Computed values

When Mg2B (C2/m) is calculated with rMS-RPBEl, the average volume per atom is 16.3 Å^3/atom.
We ran SCAN+rVV10 on Pb incorporated on the In sublattice in AsInRb (C2/m, monoclinic) (1/12 substitution) (remark: doubtful: it includes the strain energy of another functional's geometry) and found that its substitution energy is 0.89 eV.
We ran SevenNet-0 (machine-learned potential) on Ga$_6$HfTi$_5$ (Immm, orthorhombic) (remark: without LO-TO splitting) and found that its highest optical phonon frequency at Γ is 224 cm⁻¹.
When Cd substituting for Al (next to 2 As and 2 Sb) in GaAl3As3Sb (Amm2) (1 in 12) is calculated with DFT (r2SCAN), the unit-cell parameter a is 4.069 angstrom, the b lattice parameter is 8.279 angstrom, the unit-cell parameter c is 11.72 angstrom, the ⟨d$_{NN}$⟩ (dopant site, 4-fold coordination) is 2.668 angstrom and the atomic volume change ΔΩ/Ω$_0$ is 0.862 %.
We ran r2SCAN-L on GeNbNi (Pnma, orthorhombic) and found that its DOS within ~0.4 eV of E$_F$ is 0.621 states/eV per atom.
We ran hybrid DFT (HSE06) on the neutral Y vacancy in Al$_2$InN$_4$Y (P3m1, trigonal) (biaxially strained by +3% in the (0001) plane (ordered-cell indices), supercell of 32 atoms) and found that its calculated E$_{gap}$ (HOMO-LUMO) is 0.770 eV and its highest spin magnetic moment among all atomic sites is 0.533 μB.
We ran DFT (PBEsol) on Al$_5$V$_4$ (I4/mmm, tetragonal) and found that its DOS within ~0.4 eV of E$_F$ is 0.725 states/eV per atom.
We ran r2SCAN+SOC on a neutral Bi vacancy in CaLa2CBi (P4/mmm) (30-atom cell, from the pure elements) (remark: doubtful: it includes the strain energy of another functional's geometry) and found that its E$_f$ is 4.23 eV.
We ran PBEsol+DMFT on ordered Zr$_{0.5}$Ti$_{0.5}$NbNi$_2$Si$_4$ (I4mm, tetragonal) and found that its maximum PM-phase persistent d-shell moment is 0.180 μB, its maximum instantaneous local moment of a d shell is 1.722 μB and its quasiparticle mass enhancement is 1.232.
We ran SCAN+rVV10 on BaPdP (I41md) and found that its DOS within ~0.2 eV of E$_F$ is 0.570 states/eV per atom.
We ran HISS on the (110) facet of MgNi$_4$Sc$_5$ (P4/mmm, tetragonal) (film 4.5 angstroms in thickness) and found that its calculated E$_{gap}$ is 0.00 eV.
When the (100) surface of ZrNi2Al5 (I4/mmm) (4.0 Å film) is calculated with DFT (PBEsol), the surface energy per unit area is 1.97 J/m^2.
When C$_2$InSeZr$_4$ (P$\bar{6}$m2, hexagonal) is calculated with DFT-LDA, the DOS within ~0.4 eV of E$_F$ is 0.267 states/eV per atom.
We ran DFT-LDA on Ba5Bi3O (Fmmm) and found that its DOS within ~0.4 eV of E$_F$ is 0.280 states/eV per atom.
When Cl$_2$O$_6$P$_2$Te (P$\bar{3}$, trigonal) is calculated with HLE16, the electron effective mass m* is 2.96 mₑ.
We ran HSE06+D3(BJ) on Cd substituting for Al in AlSBr (C2/m) (1 in 12) and found that its calculated widest gap in the density of states around E$_F$ is 3.280 eV, its calculated E$_{gap}$ (HOMO-LUMO) is 1.021 eV, its total magnetization of the cell is 1 μB and its highest spin magnetic moment among all atomic sites is 0.465 μB.